Within hybrid DFT (HSE06), an N dangling bond (backed by three Al) with added H near the interface of Al2O3 on Al0.25Ga0.75N(0001) (1.3 Å into the Al0.25Ga0.75N from its (000-1) nitrogen-face interface with Al2O3 (interface 2)) (remark: one site in one model; shallow levels aren't counted; a lower structure may be missing) is found to have a stable charge across the gap of Al0.25Ga0.75N of 0.00 e.
Within HISS, an N dangling bond (backed by two Ga and one Al) with added H near the interface of SiO2 on the polar faces of Al0.25Ga0.75N (1.1 Å into the Al0.25Ga0.75N from its (000-1) nitrogen-face interface with SiO2 (interface 2)) (remark: one site in one model; shallow levels aren't counted; a lower structure may be missing) is found to have a stable charge across the gap of Al0.25Ga0.75N of 0.00 e.